Calculated properties

Crystal; Case; Functional; Remark; Isotropic ¹⁷⁷Hf hyperfine coupling a [MHz]; Axial ¹⁷⁷Hf hyperfine coupling b (A∥ = a + 2b) [MHz]
monoclinic hafnium oxide; La_Hf–W_Hf pair, charge -1, spin 1, about C1 symmetry, nucleus: Hf with 7 O at 1.98 to 2.35 Å, 3.46 Å from the atom with the most spin; HSE06; "hardly checked against measurements for such a metal; the isotropic part lacks core polarization"; 5.12; 0.43